Formula	Space group	System	Method	Remark	Relative decrease in lattice thermal conductivity κ$_L$ at 300 K [%]	Thermal resistivity increment ΔW (300 K) [m K/kW]
4H-SiC	P6$_3$mc, #186	In$_\text{C}$ defect, 4H polytype, hexagonal (h) C site, charge +1, 2 unpaired electrons, no free-carrier scattering, 1e20 defects/cm³, averaged over directions	HSE06 (partly with r2SCAN force constants) + T-matrix and Boltzmann transport	the same calculation in r2SCAN missed its lab check on dopants that give free carriers; the defect's scattering is probably a little low; leaves out scattering by the defect's spin or reorientation; from a small supercell, whose images affect the defect strongly	73	5.8